| Crystal | Space group | System | Method | Remark | Result |
|---|---|---|---|---|---|
| CuMgAs(11-20) surface | P3m1 | 6.2 Å thin film | MACE-MPA-0 (machine-learned potential) | - | surface energy 0.63 J m⁻² |
| ZnAcPO(1 0 0) surface | P4/nmm | 18.3 Å thin film | r2SCAN+D3(BJ) | doubtful: it includes the strain energy of another functional's geometry | surface energy 1.11 J m⁻² |
| Ni3O4 | Cmmm | V_O^0 center (4-fold site), calculated in a cell of 28 atoms | r²SCAN | - | electronic DOS in a window of about ±0.4 eV centered on the Fermi energy 0.162 states/eV per atom; spin polarization near EF 78.55 %; net μ_spin per cell 16 μ_B; largest local spin magnetic moment μ_spin 1.618 μ_B |
| CdPb3SSe3(0 1 0) surface | Cm | 6.3 Å thin film | HLE16 | - | electron affinity χ 4.48 eV |